Computed values

crystal	space group	functional	electric field gradient Vzz at Ge [×10²¹ V/m²]	germanium electric field gradient (EFG) asymmetry parameter	unsigned quadrupole coupling constant (QCC) of Ge [MHz]	highest zero-field quadrupole resonance frequency of the Ge nuclei [MHz]	electric field gradient Vzz at P [×10²¹ V/m²]	phosphorus electric field gradient (EFG) asymmetry parameter
orthorhombic Hf₃Ge₂P	Immm, No. 71	r²SCAN	0.44	0.67	2.09	0.335	-0.35	0.56